BaSr2Ti3O9 in P4/mmm, neutral Ti vacancy (site 1 of 2), 30-atom cell by r2SCAN → net spin moment of the cell 3.961 μB
HgMnTe₂ in #115, aluminum at the mercury position (Al_Hg), 1 out of 8 by HSEsol → net spin moment of the cell 1 μB, largest spin moment on one atom 4.391 μB
ordered Ga₀.₈Al₀.₂Sb in #8, neutral antimony monovacancy (V_Sb) (site 3 of 5), 30-atom supercell by PBEsol+D3 (remark: doubtful) → net spin moment of the cell 0.332 μB, largest spin moment on one atom 0.056 μB
MgB₂TiO₆ in #148, neutral boron monovacancy (V_B), 40-atom supercell by PBEsol → net spin moment of the cell 3 μB, largest spin moment on one atom 0.359 μB
ordered Ge₁.₅Si₁.₅N₄ in #6, carbon at the nitrogen position (C_N) (site 1 of 8), 12.5% C doping by PBEsol (remark: doubtful) → net spin moment of the cell 0.111 μB, largest spin moment on one atom 0.028 μB
RbScO₂ in #194, lead at the scandium position (Pb_Sc), biaxial ε∥ = -4.5% on (0001), doping level 1/8 by HSE06 (remark: doubtful) → net spin moment of the cell 0.500 μB, largest spin moment on one atom 0.084 μB
CsBe₂BO₃F₂ in #155, chlorine at the oxygen position (Cl_O), 1 out of 12 by PBEsol → net spin moment of the cell 0.926 μB, largest spin moment on one atom 0.110 μB
K2NiF4-type Sr₂MnO₄, neutral manganese monovacancy (V_Mn), 28-atom supercell by PBEsol (remark: doubtful) → net spin moment of the cell 0.186 μB, largest spin moment on one atom 2.021 μB
Zn6SeS2Te3 in P31m, Ga substituting for Zn (next to 2 S, 1 Se and 1 Te), 1 in 18 by r2SCAN (remark: doubtful: the moment doesn't fit the electron count, so bands are partly filled on this k-mesh) → net spin moment of the cell 0.750 μB, largest spin moment on one atom 0.172 μB
wurtzite magnesium telluride, bromine at the tellurium position (Br_Te), biaxial ε∥ = -0.5% on (0001), doping level 1/18 by SCAN (remark: doubtful) → net spin moment of the cell 0.259 μB, largest spin moment on one atom 0.007 μB
sodium yttrium sulfide in #166, cadmium at the sodium position (Cd_Na), 25% Cd doping by PBEsol (remark: doubtful) → net spin moment of the cell 0.186 μB, largest spin moment on one atom 0.034 μB
InGaTe2 in P-6m2, Pb substituting for Ga, 1 in 8 by LDA (remark: doubtful: the moment doesn't fit the electron count, so bands are partly filled on this k-mesh) → net spin moment of the cell 0.552 μB, largest spin moment on one atom 0.117 μB
2H-silicon carbide in #186, neutral hydrogen interstitial defect (Hᵢ), 48-atom supercell by revTPSS → net spin moment of the cell 1 μB, largest spin moment on one atom 0.258 μB
CuPt-ordered GaP₀.₅As₀.₅, neutral arsenic monovacancy (V_As), 28-atom supercell by PBEsol+D3 (remark: doubtful) → net spin moment of the cell 0.000 μB, largest spin moment on one atom 0.000 μB
MgAlInTiN₄ in #156, neutral nitrogen monovacancy (V_N) (next to 1 Al, 1 In and 3 Mg), 32-atom supercell by PBEsol (remark: doubtful) → net spin moment of the cell 0.109 μB, largest spin moment on one atom 0.023 μB
WSSe in #187, neutral tungsten monovacancy (V_W) (next to 6 S), 24-atom supercell by r²SCAN+rVV10 (remark: doubtful: the moment doesn't fit the electron count, so bands are partly filled on this k-mesh) → net spin moment of the cell 1.438 μB, largest spin moment on one atom 0.112 μB
β-Zr₂N₂S, neutral zirconium interstitial (Zrᵢ), 40-atom supercell by PBEsol (remark: doubtful) → net spin moment of the cell 0.222 μB, largest spin moment on one atom 0.038 μB
ordered WSe₁.₂₅Te₀.₇₅ in #156, bismuth at the selenium position (Bi_Se) (site 3 of 5), 1 out of 15 by optB86b-vdW (remark: doubtful) → net spin moment of the cell 0.000 μB, largest spin moment on one atom 0.000 μB
MgGa₂GeN₄ in #82, zinc at the gallium position (Zn_Ga) (site 2 of 2), 1 out of 10 by PBEsol → net spin moment of the cell 0.991 μB, largest spin moment on one atom 0.113 μB
ordered Ga₀.₅Al₀.₅N in #8, zinc at the gallium position (Zn_Ga) (site 1 of 2), 1 out of 8 by PBE (remark: doubtful: the moment doesn't fit the electron count, so bands are partly filled on this k-mesh) → net spin moment of the cell 0.608 μB, largest spin moment on one atom 0.113 μB
ZnSnPAs in #25, silicon at the arsenic position (Si_As), 25% Si doping by r2SCAN (remark: doubtful) → net spin moment of the cell 0.176 μB, largest spin moment on one atom 0.030 μB
niobium pentoxide in #55, neutral fluorine interstitial defect (Fᵢ), 28-atom supercell by r²SCAN+rVV10 → net spin moment of the cell 1 μB, largest spin moment on one atom 0.733 μB
GaAl2P3 in P3m1, Si substituting for P (next to 1 Al and 3 Ga), 8.33% Si by HSE06 (remark: doubtful) → net spin moment of the cell 0.000 μB, largest spin moment on one atom 0.000 μB
In₂GaAl₃P₆ in #8, neutral aluminum monovacancy (V_Al) (site 1 of 2), 36-atom supercell by PBEsol (remark: doubtful: the moment doesn't fit the electron count, so bands are partly filled on this k-mesh) → net spin moment of the cell 1.111 μB, largest spin moment on one atom 0.482 μB